DFT results

With TPSS, we obtain for PdAuIn2 [P-3m1] (remark: doubtful: it includes the strain energy of another functional's geometry) a formation energy per atom of -0.29 eV per atom.

Calculations on NbGaBr₆ [R-3, rhombohedral] with PET-MAD-S 1.6 (machine-learned potential) yield a bulk elastic modulus of 10 GPa.

With HSE06, we obtain for Au₃SbSe₄ [I-42m, tetragonal] an electronic density of states near the Fermi level (within about 0.4 eV) of 0.126 states/eV per atom and a frequency of the highest optical mode at Γ in the computed cell of 217.2 cm^-1.

Calculations on Mn2SiMoC4 [P3m1] with PET-OMat-S (machine-learned potential) yield an arithmetic mean of the Voigt and Reuss shear moduli of 55.30 GPa, a Young's modulus (Voigt–Reuss–Hill average) of 152.8 GPa, an elastic stiffness c11 of 302.7 GPa, an elastic stiffness c12 of 157.6 GPa, an elastic stiffness c13 of 156.4 GPa and an elastic stiffness c33 of 408.0 GPa.